formula; symmetry; case; method; remark; carbon-13 contact hyperfine coupling [MHz]; dipolar ¹³C hyperfine coupling constant T (A∥ = a_iso + 2T) [MHz]; atomic spin population (Voronoi partitioning) [electrons]
4H-SiC; P63mc; Fe on Si's site, 4H polytype, charge +2, spin 1, on the hexagonal site of Si, about C3v symmetry, nucleus: C with 1 Fe at 1.91 Å and 3 Si at 1.92 to 1.93 Å, 1.91 Å from the atom with the most spin, mean of 3 alike; DD-PBE0 on HSE06 geometries; may be spin-contaminated; -9.59; -4.03; -0.092